First-principles data

| formula | space group | case | method | calculated band gap [eV] |
|---|---|---|---|---|
| Sr2ZnO3 | Immm | - | HSE06 | 3.75 |
| RbAg₃S₂ | P4̄m2 | at 0.5 GPa | HSE06 | 0.36 |